DFT results

At the r²SCAN+rVV10 level, perovskite CaTiO3 with 2 Na for Ca and 2 Nb for Ti in 8 formula units (one quasi-random cell, stress-free, space group P1) (remark: not checked against measurements) shows a mean distance between niobium and its coordinating neighbours of 1.971 Å, a min. Nb bond length of 1.897 Å, an effective number of neighbours coordinating niobium of 5.8, a Δr_max(Nb) from the ideal site of 0.10 Å and a Δr_max(O) from the ideal site of 0.54 Å.